First-principles data

Crystal  System  Theory  Remark  Result
SrTiO₃ (perovskite, 8 f.u. cell, 4 Ca in place of Sr, 4 Hf in place of Ti)  one SQS supercell, lattice and ions fully relaxed  DFT (PBEsol)  not checked against measurements; the perovskite cell's tilts and polarity may come from its cation order  excess energy over a mechanical mixture of 0.5 perovskite SrTiO₃ and 0.5 perovskite CaHfO₃ 135.1 meV per formula unit
Pca2₁ ZrO₂:N (3.12% anion-site substitution, 1.56% of O sites vacant for charge compensation)  (111) film, +2% biaxial strain, Zr₃₂O₆₁N₂ supercell, uniform switching with polar and spacer layers exchanging roles  r²SCAN+rVV10  -  transition-state cell volume normalized per cation site 34.65 Å3; calculated band gap (at the transition state) 3.42 eV
SiH₃CH₃* → SiH₂CH₃* + H* on Ni/Si-terminated NiSi(111) with 1.9 (EtCp) per nm² already adsorbed  supercell area of 1.54 nm²  rev-vdW-DF2  this method missed its lab check on clean surfaces' barriers; no saddle was found on the path  activation energy along the proposed path, from the adsorbed reactant 0.00 eV; peak energy of the proposed pathway relative to the adsorbed products at infinite separation 1.21 eV
the reaction Ta(NH2)(HI)I4* → Ta(NH2)I4* + HI* on N-terminated ε-TaN(10-11)  -  harmonic transition-state theory on r²SCAN+rVV10//rev-vdW-DF2  the same calculation in rev-vdW-DF2 missed its lab check on barriers; further bonds break past the saddle  log₁₀ of the forward rate constant kf (s⁻¹) at 200 °C 10.0; log₁₀ of the forward rate constant kf (s⁻¹) at 300 °C 10.5; log₁₀ of the forward rate constant kf (s⁻¹) at 400 °C 10.8; log10 of the backward rate constant in site⁻¹ s⁻¹ at 300 °C and unit coverages -19.1